{"formula": "the reactant complex of the gas-phase protolysis NiCl2 + CH3C(O)OH → Ni(CH3C(O)O)Cl + HCl", "case": "triplet", "xc": "ωB97X-D3(BJ)", "distance between the H and Cl atoms that become bonded in the reaction [Å]": 2.03, "H-Cl Mayer bond order (bond formed by the reaction)": 0.18}
{"formula": "the transition state of the gas-phase protolysis WCl6 + H2O2 → W(OOH)Cl5 + HCl", "case": "singlet path", "xc": "ωB97X-V", "length of the forming H–Cl bond [Å]": 1.46, "MBO(H···Cl) for the bond being formed": 0.62}